Compound	Functional	DOS within ~0.2 eV of EF [states/eV per atom]	Spin polarization near EF [%]	Largest local magnetic moment (spin contribution) [Bohr magnetons]
Ni2In-type FeNiGe	DFT (LDA)	1.112	-50.51	1.528